Calculated properties

Compound	Space group	Method	E_f [eV atom⁻¹]
hexagonal Li3Te2	P6/mmm	r²SCAN	-0.9
hexagonal NbNi2As3	P6_3/mmc	r2SCAN+rVV10	-0.4